Crystal	Case	Theory	d(COM–sheet mid-plane) [angstrom]	in-plane distance from the molecule's centre of mass to the defect centre [angstrom]	Angle between the line from the molecule's F to its H and the normal that points away from the sheet [degrees]	q_Bader(molecule) [e]	Minimum molecule–sheet distance d(H_mol–O_sheet) [angstrom]	F-H bond length in the molecule [Å]
one HF molecule on free-standing graphene with a divacancy whose 4 rim atoms are replaced by O	physisorbed	r2SCAN+rVV10	2.19	0.26	164	-0.02	2.05	0.939